A neutral Sb vacancy in Pd5Au2Sb (C2/m) (32-atom cell) was studied in DFT-r2SCAN, where its average outward breathing displacement of the defect's nearest neighbours equals -0.025 Å and its maximum displacement of a host atom from its unrelaxed position equals 0.050 Å.
A neutral zinc vacancy defect (next to 2 Pd and 10 Zn) in PdZn5 (P-62m, No. 189) (36-atom simulation cell) was studied in DFT-r2SCAN, where its average outward breathing displacement of the defect's nearest neighbours equals -0.046 Å and its maximum displacement of a host atom from its unrelaxed position equals 0.090 Å.
A neutral sulfur vacancy defect (site 3 of 7) in W3SnS7Se (P3m1, No. 156) (36-atom simulation cell) was studied in r2SCAN+rVV10 (remark: doubtful: the cells may differ in a second way, such as a distortion that only some of them made, so their differences needn't come from the stated change), where its average outward breathing displacement of the defect's nearest neighbours equals -0.050 Å and its maximum displacement of a host atom from its unrelaxed position equals 1.783 Å.
Within DFT-r2SCAN, a neutral calcium vacancy defect (8-fold site) in Ca2PtGe2 (C2/m, No. 12) (30-atom simulation cell) is found to have an average outward breathing displacement of the defect's nearest neighbours of 0.018 Å and a maximum displacement of a host atom from its unrelaxed position of 0.181 Å.
Within DFT-r2SCAN, a neutral niobium vacancy defect (4-fold site) in Nb5Si2P (Fmmm, No. 69) (32-atom simulation cell) is found to have an average outward breathing displacement of the defect's nearest neighbours of -0.189 Å and a maximum displacement of a host atom from its unrelaxed position of 0.192 Å.
Within DFT-r2SCAN, a neutral arsenic antisite on the titanium site in Ti4As3 (I-43d, No. 220) (28-atom simulation cell) is found to have an average outward breathing displacement of the defect's nearest neighbours of 0.016 Å and a maximum displacement of a host atom from its unrelaxed position of 0.229 Å.
Within DFT-r2SCAN, a neutral Mo-on-V antisite in Mo2VO6 (P42/mnm) (36-atom cell) is found to have an average outward breathing displacement of the defect's nearest neighbours of 0.062 Å and a maximum displacement of a host atom from its unrelaxed position of 0.237 Å.
A neutral germanium vacancy defect (site 1 of 3) in Sn2Ge3SSe4 (Cm, No. 8) (30-atom simulation cell) was studied in DFT-PBEsol, where its average outward breathing displacement of the defect's nearest neighbours equals 0.114 Å and its maximum displacement of a host atom from its unrelaxed position equals 0.245 Å.
A neutral barium vacancy defect (next to 8 Ba) in Ba5Sr4 (I4/mmm, No. 139) (27-atom simulation cell) was studied in DFT-r2SCAN, where its average outward breathing displacement of the defect's nearest neighbours equals -0.133 Å and its maximum displacement of a host atom from its unrelaxed position equals 0.203 Å.
A neutral calcium vacancy defect in Ca6TiO8 (Fm-3m, No. 225) (30-atom simulation cell) was studied in DFT-r2SCAN, where its average outward breathing displacement of the defect's nearest neighbours equals 0.127 Å and its maximum displacement of a host atom from its unrelaxed position equals 0.136 Å.
A neutral tin vacancy defect (site 3 of 3) in MgSn3Zn2O6 (Cm, No. 8) (24-atom simulation cell) was studied in r2SCAN+D3(BJ), where its average outward breathing displacement of the defect's nearest neighbours equals 0.293 Å and its maximum displacement of a host atom from its unrelaxed position equals 1.288 Å.
A neutral Pt-on-Al antisite (8-fold site) in RuPtNi2Al2 (P4mm) (24-atom cell) was studied in DFT-r2SCAN, where its average outward breathing displacement of the defect's nearest neighbours equals 0.099 Å and its maximum displacement of a host atom from its unrelaxed position equals 0.196 Å.